transition-state theory on r²SCAN+rVV10 gives the reaction O-H* + HfCl4 → O-HfCl3* + HCl at a full inhibitor layer of butanethiol (bound by BuSH + OH* → C4H9S* + H2O; 3.0 per nm²), less one molecule per cell, on hydroxylated m-ZrO2(-111) with 4.5 × 10¹⁴ bridging OH/cm² (1.33 nm² cell, gas at 10 Pa) (remark: not checked against measurements; from a constrained structure, not a true saddle; the products lie above the transition state; with estimated vibrations) an Arrhenius Ea of the reaction from the adsorbed state at 250 °C of 0.79 eV, a log10(ν / s⁻¹) of the reaction out of the adsorbed state at 250 °C of 13.1, a decadic logarithm of the rate coefficient in s⁻¹ for reaction out of the adsorbed state at 250 °C of 5.5 and a log10 of the reactive sticking probability at 250 °C of 0.0.